Calculated properties

compound; symmetry; method; shear elastic modulus [GPa]; tensile modulus [GPa]
Nb7Ta3; C2/m, No. 12; r2SCAN; 41; 115